Computed values

Task: estimate the r²SCAN result for ordered Ba$_{1.5}$Sr$_{0.5}$PbS$_{4}$ (#5) (using the Ba$_{3}$SrSn$_{2}$S$_{8}$ cell parameters).
Answer: theoretical electronic band gap 1.85 eV

Q: What does vdW-DF3-opt2 give for MoTiSb (#107)?
A: The theoretical electronic band gap is 0.00 eV.

Q: What does HSE12s give for Ca$_{4}$AsSbO (#107) ((100) in-plane biaxial strain of -0.8%)?
A: The theoretical electronic band gap is 1.76 eV.

Task: estimate the r²SCAN+D4 result for CaBa$_{2}$SiO$_{5}$ (#111).
Answer: theoretical electronic band gap 3.25 eV

Q: What does HSE06 give for MoVP$_{2}$ (#26) ((2,2) superlattice)?
A: The theoretical electronic band gap is 0.00 eV.

Task: estimate the HSE06 result for AlIn$_{2}$Ir$_{2}$ (#12).
Answer: theoretical electronic band gap 0.00 eV

Q: What does r²SCAN give for AlGaCaSe$_{2}$S$_{2}$ (#4)?
A: The theoretical electronic band gap is 1.69 eV.

Q: What does AM05 give for ordered Mo$_{0.5}$W$_{0.5}$O$_{3}$ (#35)?
A: The theoretical electronic band gap is 1.09 eV.

Task: estimate the AM05 result for ordered In$_{0.25}$Ga$_{0.75}$P$_{0.5}$As$_{0.5}$ (#160) (remark: doubtful: the gap is so narrow that the bands may be crossed or inverted).
Answer: theoretical electronic band gap 0.13 eV

Q: What does PBEsol give for Ga$_{4}$NAs$_{2}$P (#121)?
A: The theoretical electronic band gap is 0.17 eV.

Q: What does LC-ωPBE give for ordered AuGaTe$_{1.5}$Se$_{0.5}$ (#5) (-3.6% biaxial strain parallel to (001), zero out-of-plane strain)?
A: The theoretical electronic band gap is 4.79 eV.

Q: What does HSE06 give for SnPb$_{2}$CaTe$_{4}$ (#10) (uniaxial strain ε = -1.2% along [001])?
A: The theoretical electronic band gap is 0.87 eV.